Computed values

Formula & Method & Distance to the nearest B atom (at the easiest hop's saddle) [Å] & Height above the clean surface's outermost atom (at the easiest hop's saddle) [Å] & Bader charge (at the easiest hop's saddle) [e] & Magnitude of its Hirshfeld spin moment (at the easiest hop's saddle) [μB] \\
\hline
single Pt adatom on monolayer h-BN under 3% of biaxial tension & r2SCAN+rVV10 & 2.13 & 2.07 & -0.10 & 0.00 \\